r2SCAN+rVV10 run on IrO(NO3)2 in P41 finished: site magnetic moment (max.) = 0.25 μB, saturation magnetic polarisation J_s = 0.00 T, energetic preference for ferromagnetism over the lowest-lying alternative ordering = -22 meV per magnetic atom